Calculated properties

Calculations on a complex of substitutional Pt and an interstitial O atom in diamond cubic silicon (space group Fd-3m) (charge -1, Cs symmetry, local vibrational mode: the 2nd highest of 2, mostly of atoms other than the defect's O) with RPBE at r²SCAN's lattice yield a harmonic wavenumber (64-site cell, one k-point) of 565 cm-1.

With HSE06 at r²SCAN's lattice, we obtain for a complex of B incorporated on the Si sublattice and an interstitial Na atom in quartz (silicon dioxide) (space group P3221) (charge +1, C1 symmetry, local vibrational mode: the highest of 4) (remark: its lab check passed, but had no case like this) a harmonic wavenumber of 1427 cm-1.